We ran PBEsol on Li2SrOsO6 (Fm-3m, No. 225) (remark: doubtful) and found that its harmonic average of the effective mass of holes over crystal directions is 2.825 m_e. When ZnBiO2I (I4mm, No. 107) is calculated with r2SCAN, the harmonic average of the effective mass of holes over crystal directions is 0.731 m_e. When CsPbSb (R3m, No. 160) is calculated with PBEsol, the harmonic average of the effective mass of holes over crystal directions is 0.242 m_e, the G_VRH is 10.00 GPa, the Hill Young's modulus EH is 25.77 GPa, the elastic stiffness constant C11 is 34.00 GPa and the elastic stiffness constant C12 is 16.60 GPa. We ran r2SCAN on Ag2SiS2Te (Imm2, No. 44) and found that its harmonic average of the effective mass of holes over crystal directions is 0.344 m_e.